DFT results

r2SCAN predicts that ordered Cu2HgSn0.5Ge0.5S4 in Amm2 has an E_f of -0.38 eV atom⁻¹.
r2SCAN predicts that the neutral H interstitial in Ga3NPAs in P3m1 (48 atoms/cell) (remark: doubtful: the moment doesn't fit the electron count, so bands are partly filled on this k-mesh) has a total spin moment per cell of 0.556 μB and a maximum local spin moment of 0.041 μB.
GAM predicts that Mo2Si3C5 in Cm has a mean density of states in a window of roughly ±0.4 eV centred on EF of 0.314 states/eV per atom.
r²SCAN+rVV10 gives Al-site Ga (next to 6 Al and 6 Ta) in TiTa5Al2C4 in P3m1 (1 out of 8) a substitution energy of 0.07 eV.